Task: estimate the DD-PBE0 on HSE06 geometries result for the F_i–Mn_Ga pair in α-gallium nitride (charge 0, spin 3/2, about Cs symmetry, nucleus: F with 1 Mn at 1.82 Å and 2 Ga at 2.04 Å, part of the defect, 1.82 Å from the atom with the most spin).
Answer: a_iso(¹⁹F) 15.1 MHz, axial component b of the fluorine-19 hyperfine interaction (A∥ = a_iso + 2b) -9.73 MHz and ∫(ρ↑ − ρ↓) dV over the atom's Voronoi cell 0.007 electrons

Task: estimate the ωB97M-V/SMD//B3LYP-D4 result for intermediate 1 on the pathway for Si-N bond scission in Si(NH2)F2-NHSiH3 (Si₃N₄ cluster model) by H3PO4 plus H3O⁺ in water (3 further explicit waters, etchant at 1 mol/L, its parts already together, associative path; at this point: adduct).
Answer: Si-N Wiberg bond order (bond to the leaving group) 0.82, IAO partial charge of the central Si 1.92 e, IAO-derived partial atomic charge on the N being displaced -1.19 e and Wiberg bond index (WBI) for the new Si-O bond 0.53

Q: What does DFT (PBEsol) give for the band of the skeletal bend at C bonded to three C and Ru (mixed with the skeletal bend at Ru bonded to five C and two O; the 4th highest in wavenumber of 4 such; one mode per cell) at the reacting site after the step O-H* + Ru(EtCp)(dmpd) → O-Ru(dmpd)* + EtCpH (dmpd = 2,4-dimethylpentadienyl) on (101) surface of α-cristobalite SiO2 with 4.9 Q³ silanols/nm² (supercell cross-section 1.6 nm²) (remark: such values missed their lab check in r2SCAN+rVV10; the product may have lower forms)?
A: The harmonic wavenumber is 413 cm-1.

Task: estimate the PBEsol + Kubo-Greenwood result for randomly distributed Cr_Ti substitutional defects in titanium disilicide (space group Fddd, No. 70) (mean over directions with stationary atoms, defect-to-lattice-site ratio 2.9:100, or 9% of the titanium positions) (remark: the extrapolation to zero broadening is over 20% unsure).
Answer: residual electrical resistivity 28.3 μΩ cm and concentration-normalised residual resistivity of the defects 9.9 μΩ cm per % of sites

Task: estimate the r2SCAN+rVV10//rev-vdW-DF2 result for HCOOH* dissociation into CHOH* + O* on the Ru(0001) surface at an acac coverage of 2.5 nm⁻² (1.59 nm² cell, acac: acetylacetonate) (remark: the same calculation in rev-vdW-DF2 missed its lab check on clean surfaces' barriers).
Answer: activation energy (Ea) relative to the adsorbed reactant state 0.91 eV and reverse activation barrier from the separately adsorbed products 1.70 eV

Q: What does PBEsol ΔSCF on r2SCAN+rVV10 geometries give for a surface Cu atom (bonded to H and 9 Cu, and to N of the adsorbate; 0.2 Å above the adsorbate-free surface's top heavy atom) beside the adsorbed product of the step NH2* → NH* + H* (earlier: NH2 is adsorbed alone) on bare Cu(111) surface (adsorbed at an areal density of 1.14/nm²) (remark: the product may have lower forms)?
A: The Cu 2p3/2 core-level binding energy (CLBE, Fermi-level reference, aligned to one measured peak) is 932.70 eV and the Cu 2p3/2 CLS relative to the substrate component is -0.11 eV.

Task: estimate the DFT-LDA result for (Ga, Nb) co-doped BaZrO3 perovskite (1 Ga and 1 Nb on Zr sites per 8 f.u.) (most stable configuration found, fully relaxed, C2/m symmetry, pseudocubic a ≤ b ≤ c) (remark: the same calculation in r2SCAN+rVV10 missed its lab check).
Answer: wavenumber of the soft transverse optical phonon polarised along a 113 cm-1, wavenumber of the soft transverse optical phonon polarised along b 113 cm-1, soft-mode frequency (E ∥ c) 68 cm-1, proportion of the ionic dielectric response along a arising from the soft phonon 0.21, soft-mode fraction of the ionic dielectric constant along b 0.21 and relative weight of the soft mode in the phonon part of the permittivity (E ∥ c) 0.30

Task: estimate the binary-encounter-Bethe (BEB) theory on G0W0 levels//ωB97X-D3(BJ) result for gaseous BF3(PMe3) (name: trifluoro(trimethylphosphine)boron) (remark: not checked against measurements).
Answer: total ionisation cross section σ_ion for 12 eV electrons 0.128 Å², total ionisation cross section σ_ion for 15 eV electrons 0.769 Å², total ionisation cross section σ_ion for 20 eV electrons 4.02 Å², total ionisation cross section σ_ion for 30 eV electrons 9.74 Å², total ionisation cross section σ_ion for 50 eV electrons 15.1 Å² and total ionisation cross section σ_ion for 70 eV electrons 16.8 Å²

Task: estimate the r2SCAN meta-GGA result for vacancy-assisted Ir migration in vanadium nitride (space group P-6m2, No. 187) (replacing vanadium, with a vanadium-site vacancy as its partner).
Answer: net Bader charge of the Ir atom in the transition state 0.69 e, μ(Ir) at the transition state 0.03 Bohr magnetons, relaxation volume at the saddle point 6.5 Å3, d_min(Ir-N) at the TS 2.02 Å and d_min(Ir-V) at the TS 2.62 Å

Q: What does LAK on r2SCAN geometries give for InGaZnO4:W (R3m) at a doping concentration of 4.9×10²⁰ cm⁻³ (4% of In replaced) (layered host with Ga and Zn in separate planes, neutral periodic dopants, undoped r2SCAN lattice kept, Wyckoff site symmetry 3m, no SOC) (remark: not checked against measurements; dopant states pin the Fermi level, so the carrier count is an estimate)?
A: The impurity scattering potential for electrons (rms matrix element times cell volume) at q = 0.50 Å⁻¹ and 0.80 eV from the conduction band edge is 61 eV Å³.

Task: estimate the r2SCAN meta-GGA result for an O atom (bonded to 3 Ga; 3.73 Å from the defect) at interstitial H (charge -1; as a hydroxyl; nearest metals Ga at 2.5 Å, Ga at 2.5 Å, Ga at 2.7 Å, Ga at 2.9 Å and Ga at 3.1 Å) in amorphous Ga2O3 (remark: such values missed their lab check; a learned potential made the glass; metals trap two of the electrons; the sign means little, as η is near 1).
Answer: nuclear quadrupole coupling constant C_Q of ¹⁷O 4.66 MHz and EFG asymmetry parameter η 0.93

Q: What does r2SCAN+rVV10 give for a single Pt adatom on 3% biaxially tensile-strained Ta(110) (remark: not checked against measurements; the program warned about an electronic state)?
A: The lowest hopping diffusion barrier is 0.700 eV.

Q: What does r2SCAN meta-GGA give for Cl-for-Al substitution at the coincidence-site-lattice interface of RuAl(110) with O-terminated α-quartz SiO2(0001) (solute coverage 1 atom per 1.26 nm², 10:6 coincidence cell, 0° rotation, SiO2 strained 1.1% and -1%) (remark: not checked against measurements; an idealized interface, with no sites tried inside the SiO2; the partner has distorted; may not be fully relaxed; the host has moments that may be an artifact; the interface was relaxed in a higher electronic state; a lower, rearranged form isn't counted; the conductor would break within itself first; the fracture surfaces are metastable; the bare oxygen-rich face may have a lower form)?
A: The E_seg,FS (substitutional site in bulk RuAl, solute on the RuAl fracture surface, negative if favourable) is -5.79 eV.

Q: What does r2SCAN on HSE06 geometries give for N on O's site next to N on O's site in InGaZnO4 (space group P2/m) (Ga and Zn ordered in rows, charge +1, spin 1/2, on the O site with 2 Ga and 2 Zn at a mean 1.99 Å and the O site with 2 Ga and 2 Zn at a mean 1.99 Å, about C2h symmetry, nucleus: Ga with 3 O at 1.80 to 1.87 Å and 1 N at 1.85 Å, 1.85 Å from the atom with the most spin, mean of 2 alike)?
A: The ⁶⁹Ga quadrupole coupling constant is -21.8 MHz and the ∫(ρ↑ − ρ↓) dV over the atom's Voronoi cell is 0.003 electrons.

Task: estimate the PBEsol on r2SCAN+rVV10 geometries result for a short-circuited Rh(111)/Hf0.5Zr0.5O2(111)/Rh(111) capacitor with the film in the ferroelectric Pca2_1 phase (6 cation planes thick, ordered alloy, fcc Rh strained to fit the film, abrupt single-domain model, polarization counted from cubic fluorite, with 1/2 O removed and 1/2 F added for each outermost cation at its top interface, polarized away from the top interface) (remark: not checked against measurements).
Answer: electric field across the film thickness (negative when opposing the polarisation) 2.6 MV/cm

Task: estimate the HSE06 on r2SCAN geometries result for an O atom (bonded to 2 Ga and 2 Zn; 2.89 Å from the defect) at interstitial H (charge -1; as H on metal; nearest metals Ga at 1.5 Å, Zn at 2.2 Å, Ga at 2.7 Å, Ga at 3.0 Å and Ga at 3.3 Å) in amorphous Ga-Zn oxide (Ga:Zn = 5:1) (remark: such values missed their lab check; a learned potential made the glass; usually not the lowest form at this charge; includes a lasting rearrangement of the glass).
Answer: nuclear quadrupole coupling constant C_Q of ¹⁷O 4.93 MHz

Task: estimate the r2SCAN with semicore states result for an O atom (bonded to 4 Zn at 1.93 to 2.18 Å) in amorphous InZnO_x (In/Zn = 1/3) (melt-quench model no. 5, without defects) (remark: such values missed their lab check; a learned potential made the glass; the sign means little, as η is near 1).
Answer: nuclear quadrupole coupling constant C_Q of ¹⁷O -2.71 MHz

Q: What does optB86b-vdW on r2SCAN geometries give for vacancy-assisted Rh migration in molybdenum disilicide (space group I4/mmm, No. 139) (Mo sublattice, paired with V_Mo, rich limits at the elemental references or the onset of spontaneous vacancy formation, other compounds not considered) (remark: the same calculation in r2SCAN missed its lab check; may not be converged with the cell's size; an upper bound; diffusion in real samples may be far faster)?
A: The activation energy of diffusion with equilibrium vacancies, Mo-rich is 9.12 eV and the activation energy of diffusion with equilibrium vacancies, Si-rich is 7.74 eV.

Q: What does r2SCAN on HSE06 geometries give for the point defect Pt_Ti in rutile titanium dioxide (charge +2, spin 1, about C1 symmetry, nucleus: O with 3 Ti at 1.92 to 1.99 Å, 2.77 Å from the atom with the most spin, mean of 2 alike) (remark: in a test radical the isotropic part was over 25% off the all-electron value)?
A: The isotropic hyperfine interaction with the oxygen-17 nucleus is -1.56 MHz and the uniaxial hyperfine constant b of the oxygen-17 nucleus (A∥ = a + 2b) is -1.78 MHz.

Task: estimate the HSE06 hybrid DFT result for Cr on In's site in zinc-blende InP (space group F-43m) (net spin 3 μB at charge 0 and 4 μB at charge -1).
Answer: mass-weighted structural difference ΔQ = (Σ mi ΔR_i²)^½ between charge states 0 and -1 2.59 amu^½ Å and peak atomic displacement for the 0/-1 charge-state pair 0.14 Å

Task: estimate the HSE06 on r2SCAN geometries result for an O atom (bonded to 1 Ga and 2 Zn; 2.65 Å from the defect) at an O vacancy holding one H (charge +1; as H on metal; the missing O was bonded to 1 Ga and 3 Zn; nearest metals Zn at 1.7 Å, Zn at 2.1 Å, Zn at 2.2 Å, Ga at 3.0 Å and Zn at 3.4 Å) in amorphous GaZnO_x (Ga/Zn = 1/5) (remark: such values missed their lab check; a learned potential made the glass).
Answer: nuclear quadrupole coupling constant C_Q of ¹⁷O 4.61 MHz

Task: estimate the r2SCAN+rVV10 on r2SCAN geometries result for the recoil ejection of SiH from the surface of Si0.5Ge0.5(100)-(2×1) with one H per dimer atom plus 3.3 additional O per nm² (outward-normal kick to the whole SiH group, 1 Si-Ge and 2 Si-O bonds to the surface, Si 1.36 Å below the highest atom, 1.22 nm² cell, 0 K) (remark: not checked against measurements).
Answer: energy to remove a neutral SiH fragment to infinity without any relaxation 11.06 eV

Q: What does r2SCAN+rVV10 on rev-vdW-DF2 geometries give for an ordered monolayer of the carboxylic acid C8H8O2 (R-COOH → RCOO* + ½ H2, R = benzyl) on bare Mo(110) (4.77 molecules per nm², 2 per cell) (remark: not checked against measurements; a carboxylate has bent over, and binds through its carbon too)?
A: The per-molecule reaction energy ΔEr (from the uncoated surface and gaseous reactant, ΔEr < 0 favorable) is -2.85 eV.

Task: estimate the r2SCAN+rVV10 result for Ge(111), with one H on each top Ge atom, after adsorbing 1.6 HF per nm² (1.25 nm² cell) (remark: a rebuilt layer, which a real surface needn't reach).
Answer: mean net atomic charge (Bader) of added H with 1 F neighbours 0.74 e and ⟨d(H–F)⟩ for added H bonded to 1 F 0.947 Å